hydroxylated monoclinic HfO2(-111), with 2.3 terminal OH and 2.3 bridging OH per nm², band of the antisymmetric Hf-O stretch of O bonded to three Hf (mixed with the antisymmetric Hf-O stretch of O bonded to two Hf; skeletal bend at Hf bonded to seven O; one mode per cell) at the reacting site after the step (O)2HfCl2* + H2O → (O)2HfCl(OH)* + HCl (earlier: HfCl4 binds at O-H and loses Cl as HCl, then the grafted group loses Cl as HCl to another O-H), 1.3 nm² cell by r²SCAN+rVV10 (remark: the product may have lower forms) => average interatomic distance in the bonds that stretch 1.951 angstrom, longitudinal Cartesian force constant between the bonded atoms 19.3 eV/Å², assigned motion's contribution to the vibrational band 37 %
amorphous InGaZnO4 slab bearing 6.9 OH per square nanometer of surface, band of the O-H stretch of hydrogen-bonded OH bonded to Ga and In (the higher in wavenumber of 2 such; one mode per cell) at the reacting site before the step O-SiH2(NEt2)* + H2O → O-SiH2(OH)* + HNEt2 (earlier: SiH2(NEt2)2 binds at O-H and loses NEt2 as HNEt2), simulation cell of 1.2 nm² by rev-vdW-DF2 (remark: one small patch, and a learned potential made the glass) => average interatomic distance in the bonds that stretch 0.994 angstrom
hydroxylated (101) face of α-cristobalite SiO2 with 4.9 OH nm⁻² present as single silanols, band of the Si-O stretch of O bonded to Ru and Si (one mode per cell) at the reacting site after the step O-Ru(C5H5)* + H2O → O-Ru(OH)* + CpH (earlier: RuCp2 binds at O-H and loses Cp as CpH), simulation cell of 1.6 nm² by r²SCAN+rVV10 (remark: the product may have lower forms) => average interatomic distance in the bonds that stretch 1.603 angstrom, longitudinal Cartesian force constant between the bonded atoms 30.0 eV/Å², assigned motion's contribution to the vibrational band 63 %
bare Mo(110), band of the antisymmetric Mo-N stretch of N bonded to C and three Mo (the higher in wavenumber of 2 such; one mode per cell) at the reacting site after the step NMe2* → NMe* + CH3* (earlier: NMe2 is adsorbed alone), 1.1 nm² cell by GGA-PBEsol (remark: the product may have lower forms) => average interatomic distance in the bonds that stretch 2.091 angstrom
otherwise H-saturated Si(110) surface, band of the Si-H stretch of SiH bonded to Ge and two Si (one mode per cell) at the reacting site after the step B2H6(g) → BH3* + BH3(g) (at two bonded surface atoms (bare Ge and bare Ge)), simulation cell of 1.3 nm² by rev-vdW-DF2 (remark: the product may have lower forms) => average interatomic distance in the bonds that stretch 1.508 angstrom
(0001)-oriented α-Al2O3 with a bare surface, band of the Al-F stretch of F bonded to Al (one mode per cell) at the reacting site after the step MoF6 → MoF5* + F*, simulation cell of 1.4 nm² by r²SCAN+rVV10 (remark: the product may have lower forms) => average interatomic distance in the bonds that stretch 1.667 angstrom, longitudinal Cartesian force constant between the bonded atoms 24.2 eV/Å²
NH2/NH-terminated amorphous Si3N4 (4.3 NH2/nm², 4.3 NH/nm²), band of the symmetric N-H stretch of NH2 bonded to Si (the lower in wavenumber of 2 such; one mode per cell) at the reacting site after the step N-H* + SiMe3(NMe2) → N-SiMe3* + HNMe2, simulation cell of 1.2 nm² by GGA-PBEsol (remark: one small patch, and a learned potential made the glass; the product may have lower forms) => average interatomic distance in the bonds that stretch 1.026 angstrom
bare Ru(0001), band of the Al-C stretch of CH3 bonded to Al (mixed with the rock of CH3 bonded to Al; one mode per cell) at the reacting site after the step AlMe3 → AlMe2* + Me*, 1.0 nm² cell by r²SCAN+rVV10 (remark: the product may have lower forms) => average interatomic distance in the bonds that stretch 1.952 angstrom, longitudinal Cartesian force constant between the bonded atoms 11.9 eV/Å², assigned motion's contribution to the vibrational band 48 %
Al(111) with no preadsorbed species, band of the symmetric Si-C stretch of CH3 bonded to Si (one mode per cell) at the reacting site before the step SiMe3* → SiMe2* + Me* (earlier: SiMe3(NMe2) dissociates at its bond to NMe2), simulation cell of 1.1 nm² by GGA-PBEsol => average interatomic distance in the bonds that stretch 1.894 angstrom
bare AlN(10-10), band of the antisymmetric N-C stretch of CH3 bonded to N (mixed with the rock of CH3 bonded to N; the 2nd highest in wavenumber of 3 such; one mode per cell) at the reacting site after the step Hf(NMe2)4 → Hf(NMe2)3* + NMe2*, 0.9 nm² cell by rev-vdW-DF2 (remark: the product may have lower forms) => average interatomic distance in the bonds that stretch 1.471 angstrom
H2S-covered zinc-blende ZnS(110) (one molecule per topmost Zn, degree of dissociation into SH and H equal to 1/3), band of the S-H stretch of weakly hydrogen-bonded SH bonded to Zn (one mode per cell), simulation cell of 1.2 nm² by rev-vdW-DF2 => average interatomic distance in the bonds that stretch 1.364 angstrom
bare Co(0001), band of the symmetric Co-O stretch of O bonded to three Co (one mode per cell) at the reacting site after the step MoO2Cl2 → MoOCl2* + O*, 0.8 nm² cell by r²SCAN+rVV10 (remark: the product may have lower forms) => average interatomic distance in the bonds that stretch 1.854 angstrom, longitudinal Cartesian force constant between the bonded atoms 9.8 eV/Å²
Rh(111) with no preadsorbed species, band of the Rh-N stretch of NH2 bonded to N and Rh (mixed with the skeletal bend at NH bonded to N and two Rh; one mode per cell) at the reacting site after the step N2H4 → NHNH2* + H* (N2H4 dissociates at a bond to H), simulation cell of 1.0 nm² by GGA-PBEsol (remark: the product may have lower forms) => average interatomic distance in the bonds that stretch 2.097 angstrom